First-principles data

Task: estimate the r²SCAN + Boltzmann transport with electron-phonon scattering result for 9R Li (remark: this method missed its lab check on Hall coefficients for a constant mean free path).
Answer: ordinary weak-field Hall coefficient at 295 K (negative if electron-like) (field along a) -1.34 ×10⁻¹⁰ m³/C, ordinary weak-field Hall coefficient at 295 K (negative if electron-like) (field along c) -1.17 ×10⁻¹⁰ m³/C, ordinary weak-field Hall coefficient at 295 K (negative if electron-like) (averaged over directions) -1.28 ×10⁻¹⁰ m³/C and phonon-limited Hall mobility at 295 K (from the means over directions) 14 cm²/(V s)

Q: What does PBEsol + Boltzmann transport with a constant mean free path give for the sodium palladium oxide NaPd3O4 (Pm-3n, No. 223) (structure optimized with r2SCAN) (remark: the same calculation in r2SCAN missed its lab check)?
A: The ordinary weak-field Hall coefficient at 295 K (negative if electron-like) is -0.016 ×10⁻¹⁰ m³/C.

Q: What does LAK + Boltzmann transport with a constant mean free path give for LaPd3S4 (Pm-3n) (r2SCAN structure) (remark: the same calculation in r2SCAN missed its lab check; the mean Hall coefficient's sign depends on the scattering that is assumed)?
A: The ordinary weak-field Hall coefficient at 295 K (negative if electron-like) is 2.76 ×10⁻¹⁰ m³/C.

Task: estimate the r²SCAN with spin–orbit coupling + Boltzmann transport with a constant relaxation time result for the Y-Pt-In compound YPt2In (P6_3/mmc, No. 194) (structure optimized with r2SCAN) (remark: the same calculation in r2SCAN missed its lab check on Hall coefficients for a constant mean free path; the mean Hall coefficient's sign depends on the scattering that is assumed).
Answer: ordinary weak-field Hall coefficient at 295 K (negative if electron-like) (field along a) -0.880 ×10⁻¹⁰ m³/C, ordinary weak-field Hall coefficient at 295 K (negative if electron-like) (field along c) 2.96 ×10⁻¹⁰ m³/C and ordinary weak-field Hall coefficient at 295 K (negative if electron-like) (averaged over directions) 0.401 ×10⁻¹⁰ m³/C

Task: estimate the HSE06 + Boltzmann transport with a constant relaxation time result for NiCaGeH (P4/nmm, No. 129) (structure optimized with r2SCAN) (remark: the same calculation in r2SCAN missed its lab check on Hall coefficients for a constant mean free path; so anisotropic that a polycrystal's value can lie far from the mean).
Answer: ordinary weak-field Hall coefficient at 295 K (negative if electron-like) (field along a) 1.76 ×10⁻¹⁰ m³/C, ordinary weak-field Hall coefficient at 295 K (negative if electron-like) (field along c) -0.726 ×10⁻¹⁰ m³/C and ordinary weak-field Hall coefficient at 295 K (negative if electron-like) (averaged over directions) 0.930 ×10⁻¹⁰ m³/C

Q: What does r²SCAN with spin–orbit coupling + Boltzmann transport with a constant relaxation time give for the rhodium selenide Rh3Se8 (R-3, No. 148) (structure optimized with r2SCAN) (remark: the same calculation in r2SCAN missed its lab check on Hall coefficients for a constant mean free path; so anisotropic that a polycrystal's value can lie far from the mean)?
A: The ordinary weak-field Hall coefficient at 295 K (negative if electron-like) (field along a) is -4.63 ×10⁻¹⁰ m³/C, the ordinary weak-field Hall coefficient at 295 K (negative if electron-like) (field along c) is -12.3 ×10⁻¹⁰ m³/C and the ordinary weak-field Hall coefficient at 295 K (negative if electron-like) (averaged over directions) is -7.19 ×10⁻¹⁰ m³/C.

Q: What does r²SCAN with spin–orbit coupling + Boltzmann transport with a constant relaxation time give for Nb5Se4 (I4/m) (r2SCAN structure) (remark: the same calculation in r2SCAN missed its lab check on Hall coefficients for a constant mean free path)?
A: The ordinary weak-field Hall coefficient at 295 K (negative if electron-like) (field along a) is -1.50 ×10⁻¹⁰ m³/C, the ordinary weak-field Hall coefficient at 295 K (negative if electron-like) (field along c) is -7.31 ×10⁻¹⁰ m³/C and the ordinary weak-field Hall coefficient at 295 K (negative if electron-like) (averaged over directions) is -3.44 ×10⁻¹⁰ m³/C.

Q: What does r²SCAN with spin–orbit coupling + Boltzmann transport with a constant mean free path give for the zirconium phosphide ZrP (Fm-3m, No. 225) (structure optimized with r2SCAN) (remark: the same calculation in r2SCAN missed its lab check)?
A: The ordinary weak-field Hall coefficient at 295 K (negative if electron-like) is -1.85 ×10⁻¹⁰ m³/C.

Task: estimate the r²SCAN with spin–orbit coupling + Boltzmann transport with a constant mean free path result for the palladium sulfide Pd3S (Cmcm, No. 63) (relaxed using the r2SCAN functional, b the shortest axis and a the longest) (remark: the same calculation in r2SCAN missed its lab check; the mean Hall coefficient's sign depends on the scattering that is assumed; so anisotropic that a polycrystal's value can lie far from the mean).
Answer: ordinary weak-field Hall coefficient at 295 K (negative if electron-like) (field along a) -8.71 ×10⁻¹⁰ m³/C, ordinary weak-field Hall coefficient at 295 K (negative if electron-like) (field along b) 3.59 ×10⁻¹⁰ m³/C, ordinary weak-field Hall coefficient at 295 K (negative if electron-like) (field along c) 3.23 ×10⁻¹⁰ m³/C and ordinary weak-field Hall coefficient at 295 K (negative if electron-like) (averaged over directions) -0.627 ×10⁻¹⁰ m³/C

Task: estimate the r²SCAN with spin–orbit coupling + Boltzmann transport with a constant relaxation time result for the Li-Rh compound LiRh3 (Imm2, No. 44) (r2SCAN cell and atomic positions, with b > c > a) (remark: the same calculation in r2SCAN missed its lab check on Hall coefficients for a constant mean free path; so anisotropic that a polycrystal's value can lie far from the mean).
Answer: ordinary weak-field Hall coefficient at 295 K (negative if electron-like) (field along a) 0.589 ×10⁻¹⁰ m³/C, ordinary weak-field Hall coefficient at 295 K (negative if electron-like) (field along b) 0.912 ×10⁻¹⁰ m³/C, ordinary weak-field Hall coefficient at 295 K (negative if electron-like) (field along c) 1.25 ×10⁻¹⁰ m³/C and ordinary weak-field Hall coefficient at 295 K (negative if electron-like) (averaged over directions) 0.916 ×10⁻¹⁰ m³/C

Task: estimate the r²SCAN + Boltzmann transport with a constant mean free path result for the Ti-Ag compound Ti2Ag (I4/mmm, No. 139) (structure optimized with r2SCAN) (remark: this method missed its lab check).
Answer: ordinary weak-field Hall coefficient at 295 K (negative if electron-like) (field along a) 0.907 ×10⁻¹⁰ m³/C, ordinary weak-field Hall coefficient at 295 K (negative if electron-like) (field along c) 1.95 ×10⁻¹⁰ m³/C and ordinary weak-field Hall coefficient at 295 K (negative if electron-like) (averaged over directions) 1.25 ×10⁻¹⁰ m³/C

Q: What does LAK + Boltzmann transport with a constant mean free path give for Lu5Ge3C (P6_3/mcm, No. 193) (structure optimized with r2SCAN) (remark: the same calculation in r2SCAN missed its lab check; so anisotropic that a polycrystal's value can lie far from the mean)?
A: The ordinary weak-field Hall coefficient at 295 K (negative if electron-like) (field along a) is 11.0 ×10⁻¹⁰ m³/C, the ordinary weak-field Hall coefficient at 295 K (negative if electron-like) (field along c) is -15.6 ×10⁻¹⁰ m³/C and the ordinary weak-field Hall coefficient at 295 K (negative if electron-like) (averaged over directions) is 2.12 ×10⁻¹⁰ m³/C.

Task: estimate the PBEsol + Boltzmann transport with a constant relaxation time result for NiAs-type BiPt (structure optimized with r2SCAN) (remark: the same calculation in r2SCAN missed its lab check on Hall coefficients for a constant mean free path).
Answer: ordinary weak-field Hall coefficient at 295 K (negative if electron-like) (field along a) -0.785 ×10⁻¹⁰ m³/C, ordinary weak-field Hall coefficient at 295 K (negative if electron-like) (field along c) -0.822 ×10⁻¹⁰ m³/C and ordinary weak-field Hall coefficient at 295 K (negative if electron-like) (averaged over directions) -0.797 ×10⁻¹⁰ m³/C

Q: What does LAK + Boltzmann transport with a constant mean free path give for C49 HfSi2 (Cmcm) (r2SCAN structure, axes c < a < b) (remark: the same calculation in r2SCAN missed its lab check; so anisotropic that a polycrystal's value can lie far from the mean)?
A: The ordinary weak-field Hall coefficient at 295 K (negative if electron-like) (field along a) is -19.9 ×10⁻¹⁰ m³/C, the ordinary weak-field Hall coefficient at 295 K (negative if electron-like) (field along b) is -6.19 ×10⁻¹⁰ m³/C, the ordinary weak-field Hall coefficient at 295 K (negative if electron-like) (field along c) is -21.8 ×10⁻¹⁰ m³/C and the ordinary weak-field Hall coefficient at 295 K (negative if electron-like) (averaged over directions) is -16.0 ×10⁻¹⁰ m³/C.

Q: What does r²SCAN + Boltzmann transport with a constant relaxation time give for ThCr2Si2-type Rh2BaAs2 (structure optimized with r2SCAN) (remark: this method missed its lab check on Hall coefficients for a constant mean free path; the mean Hall coefficient's sign depends on the scattering that is assumed)?
A: The ordinary weak-field Hall coefficient at 295 K (negative if electron-like) (field along a) is 0.042 ×10⁻¹⁰ m³/C, the ordinary weak-field Hall coefficient at 295 K (negative if electron-like) (field along c) is 0.541 ×10⁻¹⁰ m³/C and the ordinary weak-field Hall coefficient at 295 K (negative if electron-like) (averaged over directions) is 0.209 ×10⁻¹⁰ m³/C.

Task: estimate the r²SCAN + Boltzmann transport with a constant relaxation time result for the Sc-Ni compound ScNi (Pm-3m, No. 221) (structure optimized with r2SCAN) (remark: this method missed its lab check on Hall coefficients for a constant mean free path).
Answer: ordinary weak-field Hall coefficient at 295 K (negative if electron-like) -0.334 ×10⁻¹⁰ m³/C